BiSc4Se3 [Pmmm, No. 47] by DFT-r2SCAN → theoretical Eg (with SOC) 0.00 eV